Computed values

compound, case, method, remark, result
low-density a-InGaZnO4 (ρ = 5.53 g/cm³), "Zn atom (bonded to 4 O; 3.76 Å from the defect) at interstitial H (charge +1; as a hydroxyl; nearest metals Ga at 2.4 Å, In at 2.7 Å, Ga at 2.8 Å, Zn at 2.9 Å and In at 3.5 Å)", r2SCAN meta-GGA, such values missed their lab check; a learned potential made the glass, quadrupole coupling C_Q of ⁶⁷Zn -24.6 MHz; field-gradient asymmetry η 0.60
"amorphous multicomponent oxide with In, Ga and Zn cations in a mole ratio of 1:1:2", "Zn atom (bonded to 4 O; 3.37 Å from the defect) at interstitial H (charge -1; as a hydroxyl; nearest metals Ga at 2.3 Å, Zn at 2.4 Å, Zn at 2.5 Å, Zn at 2.5 Å and In at 3.1 Å)", HSE06 on r2SCAN geometries, "such values missed their lab check; a learned potential made the glass; it may ionize in a larger cell; metals trap two of the electrons, and in HSE06 such forms are almost never as stable as charge +1", quadrupole coupling C_Q of ⁶⁷Zn -19.4 MHz
"amorphous multicomponent oxide with In, Ga and Zn cations in a mole ratio of 1:3:6", "Zn atom (bonded to 4 O at 1.85 to 2.25 Å), defect-free quenched configuration #3", HSE06 on r2SCAN geometries, "such values missed their lab check; a learned potential made the glass; the sign means little, as η is near 1", quadrupole coupling C_Q of ⁶⁷Zn -38.6 MHz
amorphous InZnO_x (In/Zn = 1/3), "Zn atom (bonded to 4 O at 1.96 to 2.02 Å), defect-free quenched configuration #4", r2SCAN with semicore states, such values missed their lab check; a learned potential made the glass, quadrupole coupling C_Q of ⁶⁷Zn 12.0 MHz
amorphous In-Ga-Zn oxide (In:Ga:Zn = 1:1:4), "Zn atom (bonded to 4 O; 2.62 Å from the defect) at interstitial H (charge -1; as H on metal; nearest metals Zn at 1.7 Å, In at 1.8 Å, Zn at 2.6 Å, Ga at 3.2 Å and Zn at 3.2 Å)", LAK on r2SCAN geometries, such values missed their lab check; a learned potential made the glass; usually not the lowest form at this charge, quadrupole coupling C_Q of ⁶⁷Zn 21.0 MHz
amorphous InZnO_x (In/Zn = 1/1), "Zn atom (bonded to 4 O; 3.94 Å from the defect) at an O vacancy (charge +2; the missing O was bonded to 3 In and 1 Zn; nearest metals Zn at 2.1 Å, In at 2.2 Å, In at 2.5 Å, In at 2.7 Å and Zn at 3.4 Å)", HSE06 on r2SCAN geometries, such values missed their lab check; a learned potential made the glass, quadrupole coupling C_Q of ⁶⁷Zn -7.5 MHz
amorphous In-Zn oxide (In:Zn = 1:5), "Zn atom (bonded to 5 O; 3.58 Å from the defect) at an O vacancy holding one H (charge +1; as H on metal; the missing O was bonded to 4 Zn; nearest metals Zn at 1.8 Å, Zn at 1.8 Å, Zn at 2.4 Å, Zn at 2.9 Å and Zn at 3.1 Å)", LAK on r2SCAN geometries, such values missed their lab check; a learned potential made the glass, quadrupole coupling C_Q of ⁶⁷Zn 19.6 MHz
amorphous In-Ga-Zn oxide (In:Ga:Zn = 3:1:2), "Zn atom (bonded to 4 O at 1.93 to 2.02 Å), defect-free, quenched sample 6", r2SCAN with semicore states, such values missed their lab check; a learned potential made the glass, quadrupole coupling C_Q of ⁶⁷Zn 16.0 MHz
"amorphous multicomponent oxide with In, Ga and Zn cations in a mole ratio of 2:1:2", "Zn atom (bonded to 4 O; 3.30 Å from the defect) at interstitial H (charge -1; as H on metal; nearest metals In at 1.9 Å, In at 2.0 Å, Zn at 3.1 Å, Zn at 3.3 Å and Zn at 3.5 Å)", r2SCAN meta-GGA, such values missed their lab check; a learned potential made the glass; usually not the lowest form at this charge; includes a lasting rearrangement of the glass, quadrupole coupling C_Q of ⁶⁷Zn 24.0 MHz; field-gradient asymmetry η 0.86